Calculated properties

crystal  space group  case  method  remark  result
GST124 (GeSb2Te4)  #166  -  PBE  doubtful  N(E) within ~0.2 eV of E_F 0.322 states/eV per atom
MgReS4  #10  on the lattice of MnReS4  PBEsol  -  N(E) within ~0.2 eV of E_F 0.317 states/eV per atom
AuCu3-type ThSn3  #221  -1% biaxial strain in the (001) plane  r2SCAN  -  N(E) within ~0.2 eV of E_F 0.679 states/eV per atom; strain energy 1.097 meV per atom; mean biaxial stress (tension positive) -0.625 GPa
Au3In2Sn  #12  -  AM05  -  N(E) within ~0.2 eV of E_F 0.302 states/eV per atom